PET-MAD-S 1.6 (machine-learned potential) gives Ba₂Au₆Tl₅In [Pm] a ΔEf of -0.41 eV/atom. PBEsol predicts that Cd₂SnSiP₄ [I-4] has a ΔEf of -0.15 eV/atom. PBEsol gives Cd₃Hg₅S₄Se₄ [P3m1] a ΔEf of -0.34 eV/atom. vdW-DF-cx predicts that MnAs2Se2 [P-3m1] has a ΔEf of -0.07 eV/atom. LDA predicts that Hf₄Ir₃Au [Pm] (remark: doubtful: it includes the strain energy of another functional's geometry) has a ΔEf of -0.85 eV/atom. LDA gives Ta8Si [I4/mmm] a ΔEf of -0.09 eV/atom. r2SCAN gives LuPd2Sb [Fm-3m] a ΔEf of -0.88 eV/atom. r2SCAN predicts that PbZnSbF [P4/nmm] has a ΔEf of -0.95 eV/atom. SevenNet-0 (machine-learned potential) predicts that Sr₂ZrTiO₆ [P4/mmm] has a ΔEf of -3.18 eV/atom. PBEsol predicts that V₃GeN [Cmcm] has a ΔEf of -0.86 eV/atom. PBEsol gives Ba3Cd2P4 [C2/m] a ΔEf of -0.74 eV/atom. SevenNet-l3i5 (machine-learned potential) predicts that AuCuBr₆ [R-3] has a ΔEf of -0.18 eV/atom. MACE-MPA-0 (machine-learned potential) gives Mg₂SiO₄ [I4/mmm] a ΔEf of -2.59 eV/atom. Experimentally, Mg2SiO4 (forsterite, Pnma) has a formation enthalpy of -2178 kJ/mol (298 K). PBEsol+D3 predicts that Bi₂Te₂ICl [P3m1] (remark: doubtful: it includes the strain energy of another functional's geometry) has a ΔEf of -0.55 eV/atom. PBEsol predicts that BaPbTaNbO6 [F-43m] has a ΔEf of -2.53 eV/atom. PBEsol predicts that Co₄AgNi [P-6m2] has a ΔEf of 0.18 eV/atom. optPBE-vdW gives La₂Mo₂C₃ [C2/m] a ΔEf of -0.30 eV/atom. r2SCAN gives MgY₂Ni₄Ge₃ [P-4m2] a ΔEf of -0.65 eV/atom. r2SCAN predicts that TiBi [P2₁3] has a ΔEf of -0.17 eV/atom. HSE06 predicts that Na₃Ag₃Bi₂ [R-3m] has a ΔEf of -0.25 eV/atom. HSE06 gives BaAg₂ [P6/mmm] a ΔEf of -0.28 eV/atom. PBEsol predicts that Y₄Sb₃S [Pmm2] has a ΔEf of -1.29 eV/atom. TM gives C₂₆H₂₆Br₂N₂S₃ [P-1] (remark: doubtful: it includes the strain energy of another functional's geometry) a ΔEf of -0.06 eV/atom. r2SCAN gives BaRh₂Ge₂ [I4/mmm] a ΔEf of -0.83 eV/atom.